formula  space group  method  result
HgZnSSe  R3m  DFT (PBE)  Voigt–Reuss–Hill shear modulus 20.37 GPa; VRH Young's modulus 54.19 GPa; elastic stiffness coefficient c11 83.56 GPa; elastic stiffness coefficient c12 38.26 GPa; elastic stiffness coefficient c13 34.79 GPa
Ni3InBi  P-6m2  DFT-LDA  DOS near E_F (about ±0.2 eV) 0.672 states/eV per atom